Computed values

When Cd$_5$Pb$_3$Sn$_2$Se$_4$Te$_6$ [C2] is calculated with DFT (r2SCAN), the mean bond length at the Pb site for 6-fold coordination is 3.166 Å and the mean bond length at the Cd site for 6-fold coordination is 3.049 Å. We ran hybrid DFT (HSE06) on CdPb$_5$S$_6$ [C2/m] and found that its mean bond length at the Pb site for 6-fold coordination is 2.980 Å and its mean bond length at the Cd site for 6-fold coordination is 2.799 Å.